First-principles data

- Al3As2Sb (space group P3m1, No. 156), using the Ga3As2Sb cell parameters: MACE-MPA-0 (machine-learned potential) K0 59 GPa
- Heusler MnFe2Al (space group Fm-3m, No. 225): r2SCAN (remark: not the ground state; doubtful: it includes the strain energy of another functional's geometry) formation energy per atom 0.0 eV atom⁻¹
- Mg3ZnO4 (space group Cmmm, No. 65): PBE energy relative to the C2/m phase 0.85 meV/atom
- awaruite (Ni3Fe), ε_biax = +1% in the (001) plane: rev-vdW-DF2 N(E) within ~0.2 eV of EF 0.800 states/eV per atom, near-EF spin polarization -61.43 %, largest local magnetic moment (spin contribution) 2.839 Bohr magnetons, strain energy 1.827 meV/atom, average in-plane stress (σxx + σyy)/2 (tensile > 0) 2.551 GPa [measured: unstrained Ni3Fe (Cu3Au type (L1_2), Pm-3m): ordered moment 2.97 μB (for Fe, 298 K, neutron diffraction and magnetization)]
- CaSnO2, 2D slab: PBEsol calculated Eg 1.9 eV
- AsMnO3 (space group I4mm): PBE N(E) within ~0.4 eV of EF 0.200 states/eV per atom, near-EF spin polarization 72.25 %, largest local magnetic moment (spin contribution) 4.318 Bohr magnetons
- α-Mg3Bi2: r2SCAN formation energy per atom -0.3 eV atom⁻¹ [measured: formation enthalpy -36.5 kcal/mol]
- Hf2W5N7 (space group C2/m, No. 12): PET-OMAD-S (machine-learned potential) mean atomic volume 10 Å3/atom